We ran DFT-r2SCAN on the (113) surface of Be3SiAs2Se2 [P-4m2] and found that its surface energy is 0.9 J/m².

When HgAsO<sub>3</sub> [P-31m] is calculated with r2SCAN+rVV10, the magnetic moment is 0.0 μB per atom.

When AgGa<sub>3</sub>As<sub>2</sub>S<sub>2</sub> [Pmc2<sub>1</sub>] is calculated with DFT-HSE06, the calculated least direct gap is 1.32 eV, the calculated band gap with spin-orbit coupling is 1.29 eV, the density is 4.91 g/cm³ and the energy above competing phases is 19 meV/atom.

When barium iron nitride (BaFe<sub>2</sub>N<sub>2</sub>) [C2/c] is calculated with DFT-r2SCAN, the density is 5.88 g/cm³ and the cohesive energy is 4.70 eV/atom.